monoclinic intermetallic Au3Ag7 (100) in C2/m, monoclinic, 14.4 Å film by hybrid DFT (HSE06) → theoretical electronic band gap 0.0 eV
Pt2Se3Te in Pm by HSE06+D3(BJ) → theoretical electronic band gap 0.0 eV